DFT results

WC run on Zn2PBr (P-4m2, No. 115), sulfur dopant on a bromine site (SBr), 1 of 8 replaced (remark: doubtful: it includes the strain energy of another functional's geometry) finished: substitution energy = 0.67 eV